formula; symmetry; system; theory; remark; electron effective mass m* [m₀]
SnH3Br; Cmc21, #36; -; GLLB-SC; -; 0.55
Sn2CaTe3; P-3m1, #164; (0001) biaxial strain, ε = -2%; r²SCAN; doubtful; 0.19